Calculated properties

formula; space group; case; functional; calculated smallest direct gap [eV]
lithium thiophosphate; #121; (100) slab, slab thickness = 5.6 Å; HSE06@PBE; 3.820
1T-SnSSe; -; freestanding sheet, thickness of 4 layers; LDA; 0.665